crystal	symmetry	functional	formation energy referenced to the Pm3̄m phases of FePt₃ and FePd₃ [meV per atom]	Poisson's ratio (Voigt–Reuss–Hill average)	longitudinal sound speed in the polycrystalline material [km s⁻¹]	polycrystalline shear wave velocity [km s⁻¹]	Debye temperature (elastic) [K]
Fe₂Pd₅Pt	I4/mmm	GGA-PBEsol	-7.805	0.330	5.061	2.550	352.8